formula	space group	case	method	remark	specific surface energy [J m⁻²]
Pd₈Au₃	C2/m, No. 12	(511̄) face	r²SCAN	-	1.4
Sc2Ir5B3	P4/mbm	(101) surface	r²SCAN	perhaps lowered by a distortion	2.0